Simulation summary

amorphous In-Zn oxide (In:Zn = 1:5), O atom (neighbours Zn at 1.94 Å (which has 3 O), Zn at 1.98 Å (4 O), Zn at 2.05 Å (4 O), Zn at 2.25 Å (3 O); 2.91 Å from the defect) at an O vacancy (charge 0; the missing O was bonded to 1 In and 3 Zn; nearest metals Zn at 1.5 Å, Zn at 2.0 Å, Zn at 2.4 Å, In at 2.5 Å and Zn at 3.1 Å), 1 eV broadening, energy scale calibrated to ZnO's measured peak / r2SCAN with half a core hole (remark: not checked against measurements; a learned potential made the glass) / peak absorption cross section at the oxygen K edge (1st peak out of 2): 0.94 Mb / O K-edge XANES peak height (absolute cross section, 2nd of 2 peaks): 1.46 Mb
F transfer from Al(N(CH3)2)3F* to the Al/Ru-terminated RuAl(110) surface to give Al(N(CH3)2)3* and F* / optB88-vdW//rev-vdW-DF2 (remark: this method puts whole depositions too far uphill) / reaction energy with each species adsorbed separately: 0.42 eV
the reaction CH2CCH* → CHCCH* + H* on Ir(100) / optB88-vdW//rev-vdW-DF2 (remark: the same calculation in rev-vdW-DF2 missed its lab check) / energy barrier for the surface reaction from the adsorbed initial state: 1.32 eV
amorphous Si4O5N2, reaction Si-N + HBr → Si-Br + H-N of one molecule with one Si-N bond, at the bond with the lowest transition state found / r2SCAN+rVV10 (remark: barely checked against measurements; a learned potential made the glass; probably about 0.2 eV too low, to judge by coupled cluster on molecules; the attacked bond doesn't fully break) / E_act with respect to the molecule's most favorable state next to the bond: 0.22 eV
ZrO2(-111) (monoclinic, hydroxylated, bridging OH at 4.5 nm⁻²), surface Zr atom (bonded to 6 O, and to Cl of the adsorbate; 1.2 Å below the adsorbate-free surface's top heavy atom) beside the adsorbed product of the step O-H* + TaCl5 → O-TaCl4* + HCl, surface concentration Γ = 0.75 nm⁻² / r2SCAN ΔSCF on r2SCAN+rVV10 geometries (remark: its lab check passed, but had no case like this; its calibration, in a metal, may not carry over; the product may have lower forms; less sure for a transition metal in a compound) / BE(Zr 3d5/2) relative to E_vac of the surface prior to adsorption (single-line experimental calibration): 186.42 eV
molybdenum (Mo) (Im-3m), decohesion at a (100) layer of beryllium atoms substituting for molybdenum, 2.52 Be atoms/nm² (1 per 4 primitive surface cells), charge-neutral supercell, cleaved between atomic layers 1.58 Å apart / r2SCAN (remark: not checked against measurements; r2SCAN probably overstates the clean faces' magnetism) / W_sep(with Be) − W_sep(pure) per Be atom for rigid cleavage: -1.62 eV / maximum traction under rigid separation: 40.7 GPa / relative change in cohesive strength (peak traction) vs. the pure crystal: -5.1 %
Al-doped orthorhombic Pbcn HfO2 with 12.5% of cation sites doped and charge-compensating O vacancies on 3.12% of O sites, coherent with the (001) plane of the polar phase at -2% biaxial strain, in its own most stable orientation, one SQS supercell (Hf28Al4O62) / PBEsol (remark: not checked against measurements) / pseudocubic lattice parameter, shortest axis: 4.877 Å / median of the three pseudocubic lattice parameters: 5.139 Å / longest pseudocubic lattice parameter: 5.633 Å
amorphous phase of In-Ga-Zn-O with 1:2:1 cation stoichiometry, Ga atom (bonded to 4 O; 2.52 Å from the defect) at interstitial H (charge +1; as a hydroxyl; nearest metals Ga at 2.5 Å, Ga at 2.5 Å, Zn at 2.9 Å, In at 3.0 Å and In at 3.9 Å) / r2SCAN (remark: not checked against measurements; a learned potential made the glass; without the cell's charged background, about 0.2 eV higher per unit of positive charge; with the core hole its sign may differ) / initial-state Ga 1s binding energy relative to the average for gallium in the defect-free film: 0.14 eV / ΔE_B(Ga 1s, initial state) with respect to the same site in the defect-free cell: 0.30 eV
the reaction Al(hfac)I2* → Al(hfac)I* + I* on Al/Cu-terminated η2-CuAl(001) (axes b < c < a), hfac: hexafluoroacetylacetonate / rev-vdW-DF2 (remark: this method puts whole depositions too far uphill) / reaction energy with each species adsorbed separately: -0.85 eV
amorphous Ga-Zn oxide (Ga:Zn = 5:1), O atom (bonded to 3 Ga; 3.51 Å from the defect) at interstitial H (charge +1; as a hydroxyl; nearest metals Ga at 2.4 Å, Zn at 2.5 Å, Zn at 2.5 Å, Ga at 2.6 Å and Ga at 2.8 Å) / HSE06 on r2SCAN geometries (remark: such values missed their lab check; a learned potential made the glass) / ¹⁷O QCC (C_Q): 4.52 MHz
Rh interstitial in a-Al2SiO5, +1 charge state, average over supercells / HSE06 on r2SCAN geometries (remark: not checked against measurements; a learned potential made the glass; an electronic state is unsure) / energy barrier to migrate 10 Å from the most stable site: 1.68 eV
InAl3P4 (P-43m), interstitial Ta, an ordered alloy / HSE06 (remark: a lower state may be missing; this method missed its lab check on levels) / ZPL (h⁺ capture at q = +1): 1.27 eV / Franck-Condon shift d_FC for capture of a hole by a center of charge +1: 0.17 eV / average phonon energy for hole capture in charge state +1: 38 meV / lower limit on the Huang–Rhys factor for hole capture by a center of charge +1: 4.3 / classical activation barrier to radiationless hole capture at a centre of charge +1: 1.84 eV / PL band maximum ħω_max for radiative capture of a VBM hole in charge state +1: 1.10 eV
breaking of the In-N bond in a cluster model of InN, InF2(H2O)-NHIn(OH)2(H2O), on reaction with OH⁻ in the aqueous phase, 3 extra explicit H2O, [etchant] = 1 M, hydrolysis pathway / ωB97M-V/SMD//B3LYP-D4 (remark: this method missed its lab check; the change with temperature is unreliable; the metal has fewer neighbors than in many solids, so may react far more easily than its film; the metal may hold too few waters; ωB97M-V's barriers on metals are below measured ones; forms with a further bridge, which can be much lower, were left out) / largest free energy barrier at 80 °C measured from the reactants or any preceding minimum: 63.6 kJ mol⁻¹ / log10 k (Eyring, per bond, k in s⁻¹, 80 °C, 1 M etchant): 3.5
zinc(II) selenide (ZnSe), Li_Zn-Cl_Se complex, charge 0, C3v symmetry, local vibrational mode: the highest of 2, 2-fold degenerate / r2SCAN / fractional contribution of the defect's lithium atom to the kinetic energy of the mode: 0.94
single oxygen vacancy near the interface between (100)-oriented orthorhombic HfO2 and the amorphous SiO2 beneath it, 2.1 Å into the amorphous SiO2 from interface 2, at a site bonded to 2 Si, Fermi level at the VBM of orthorhombic HfO2, against O2 molecules / HISS (remark: one site in one model; not converged with the cell's size; not checked against measurements) / E_form(q = +2): 1.45 eV
(01-12) surface of InF3, ligand transfer F* + AlCl(CH3)2 → Cl* + AlF(CH3)2, which hands Cl to a top In atom (originally bonded to 6 F; already with 1 Cl in place of as many F), surface area of 1.17 nm² per cell / r2SCAN+rVV10 (remark: not checked against measurements; other bonds change too) / ΔE (most strongly bound state found → separated products): 2.45 eV
amorphous Ga-Zn oxide (Ga:Zn = 2:1), Ga atom (bonded to 4 O; to 5 O without the defect; 3.90 Å from the defect) at interstitial H (charge -1; as a hydroxyl; nearest metals Ga at 2.4 Å, Ga at 2.4 Å, Ga at 2.7 Å, Zn at 2.8 Å and Ga at 3.1 Å) / r2SCAN (remark: such values missed their lab check; a learned potential made the glass; metals trap two of the electrons; includes a lasting rearrangement of the glass; the sign means little, as η is near 1) / ⁷¹Ga QCC (C_Q): 10.8 MHz / η_Q: 0.98
ferroelectric orthorhombic hafnia, Sr_Hf-Sr_Hf complex, charge -1, spin 1/2, about C1 symmetry, nucleus: O with 1 O at 2.06 Å and 4 Hf at 2.14 to 2.29 Å, 2.06 Å from the atom with the most spin / DD-PBE0 on HSE06 geometries (remark: the electron may be partly the host's own) / isotropic ¹⁷O hyperfine constant A_iso: -80.9 MHz / anisotropic ¹⁷O hyperfine coupling constant b (A∥ = a + 2b): -57.2 MHz / ¹⁷O quadrupolar coupling constant C_Q: -5.64 MHz / net unpaired spin inside the atomic Voronoi polyhedron: 0.348 electrons
A-type lanthana, V_O-Al_La complex, charge +1, at a 6-fold site of O, C1 but nearly Cs symmetry, local vibrational mode: the 3rd highest of 4, mostly of atoms other than the defect's Al / r2SCAN (remark: its lab check passed, but had no case like this) / wave number within the harmonic approximation: 657 1/cm / harmonic vibrational frequency with ¹⁸O substituted for ¹⁶O at an O site 1.81 Å from the defect Al atom: 644 1/cm
(11-20) surface of α-AlF3, reaction Al(CO)* + CO(g) → Al(CO)2* at a top Al atom (originally bonded to 5 F), surface area of 1.39 nm² per cell / RPBE//r2SCAN+rVV10 (remark: not checked against measurements; a state may be metastable) / reaction energy of ligand uptake: 0.63 eV
a 5-atom Ni cluster on monolayer 1T-PtSe2, lowest form found, unreacted with the surface / rev-vdW-DF2 (remark: the same calculation in r2SCAN+rVV10 missed its lab check; rests on an intact structure that is metastable against reacting with the surface; the flat form isn't level) / binding energy per atom relative to isolated adatoms (positive = bound): 0.33 eV / energy cost of splitting off one atom as an isolated adatom: 0.69 eV / excess energy per atom relative to the bulk metal: 1.60 eV / ΔE of fission into supported clusters of size 3 and 2: 0.87 eV
gaseous MoCl2I3 / ωB97X-D3(BJ) / dipole moment μ: 1.21 D
triniobium aluminide (Nb3Al) (Pm-3n), free-standing wire, 0.77 nm across and running along [111],, periodic Al6Nb18 cell of 24 atoms, current parallel to the wire, at 300 K / PBEsol on rescaled r2SCAN geometries (remark: not checked against measurements; functionals differ widely on its moments; very sensitive to the Fermi level) / ballistic quantum conductance at ΔE_F = -0.2 eV: 5.06 G₀ / ballistic quantum conductance at ΔE_F = -0.1 eV: 6.05 G₀ / ballistic quantum conductance at ΔE_F = +0.1 eV: 2.35 G₀ / ballistic quantum conductance at ΔE_F = +0.2 eV: 1.64 G₀
hydroxylated α-cristobalite SiO2(101) surface (4.9 ≡Si–OH per nm²) with HF added at 2.5 per nm², one impact of a neutral 50 eV Ar atom, projectile launched perpendicular to the surface, aimed to miss oxygen 1.1 Å deep by 1.30 Å and silicon 2.1 Å deep by 0.26 Å, 0 K substrate, depths taken from the highest host atom, negative above it / r2SCAN molecular dynamics (remark: one trajectory, not a mean) / distance between the projectile and the closest atom at time 0.8 fs: 3.35 Å / distance between the projectile and the closest atom at time 5 fs: 2.93 Å / distance between the projectile and the closest atom at time 9.2 fs: 2.61 Å / distance between the projectile and the closest atom at time 13.4 fs: 2.45 Å / distance between the projectile and the closest atom at time 17.6 fs: 2.37 Å / distance between the projectile and the closest atom at time 21.8 fs: 1.89 Å
clean Rh(111) surface, In atom (bonded to 3 Cl, and to 3 Rh of the surface) of intact adsorbed InCl3, surface concentration Γ = 1.01 nm⁻² / PBEsol ΔSCF on r2SCAN+rVV10 geometries (remark: its lab check passed, but had no case like this; its calibration, in a metal, may not carry over; at best metastable, as a reacted form is lower) / BE(In 3d5/2) relative to the Fermi edge with single-line experimental calibration: 443.88 eV
clean Ta(110) surface, surface Ta atom (bonded to 10 Ta, and to Si of the adsorbate; level with the adsorbate-free surface's top heavy atom) beside the adsorbed product of the step SiHMe3 → SiMe3* + H*, surface concentration Γ = 0.81 nm⁻² / PBEsol ΔSCF on r2SCAN+rVV10 geometries (remark: its lab check passed, but had no case like this; the product may have lower forms) / BE(Ta 4f7/2) relative to the Fermi edge with single-line experimental calibration: 21.89 eV / E_B(Ta 4f7/2) − E_B(substrate Ta 4f7/2): 0.32 eV
extra Be atom in fluorosilicate glass (SiOF) with 7% F, averaged over the lowest-energy site in each cell / r2SCAN (remark: not checked against measurements; the glass is a bond-switching model) / ε(+2/0) − E_v: 2.87 eV
rhombohedral LAO (R-3c), Si_i center / r2SCAN with HSE06 band edges (remark: a further charge may be stable; a lower state may be missing) / max. stable charge state q: 4 e / lowest stable defect charge state: 0.00 e
amorphous SiOCN with 11% H (modelled as Si40O40N18C10H14), reaction Si-O + CH3OH → Si-OCH3 + H-O of one molecule with one Si-O bond, at one 1.6 Å bond picked as typical, with the attacked Si bonded to 3 O and 1 C, and the leaving O to 2 Si at an angle of 120° to the bond / PBE0-D3(BJ) on r2SCAN+rVV10 geometries (remark: the glass is a bond-switching model) / calculated E_g(Γ) before the molecule arrives: 6.46 eV / calculated E_g (supercell, Γ, pre-reaction complex): 6.42 eV
a-InGaO (In:Ga = 3:1), In atom (bonded to 5 O; to 6 O without the defect; 3.32 Å from the defect) at an O vacancy holding two H (charge 0; as two H on metals; the missing O was bonded to 3 In and 1 Ga; nearest metals In at 2.1 Å, Ga at 2.2 Å, In at 2.3 Å, In at 2.4 Å and In at 3.3 Å) / HSE06 on r2SCAN geometries (remark: such values missed their lab check, which had only other elements; a learned potential made the glass; the sign means little, as η is near 1) / indium-115 quadrupolar coupling C_Q: 202 MHz
otherwise H-covered Ge(110), band of the rock of SiH3 bonded to Si (2 modes per cell) at the reacting site after the step Si2H6(g) → Si2H5* + H* (at two bonded surface atoms (bare Ge and bare Ge)), 1.4 nm² cell / r2SCAN+rVV10 (remark: not checked against measurements; the product may have lower forms) / surface-normal component of the infrared intensity per cell: 11 km/mol
a-InZnO (In:Zn = 2:1), In atom (bonded to 5 O at 2.10 to 2.17 Å), pristine, quenched model 5 / LAK on r2SCAN geometries (remark: such values missed their lab check, which had only other elements; a learned potential made the glass; the sign means little, as η is near 1) / indium-115 quadrupolar coupling C_Q: 208 MHz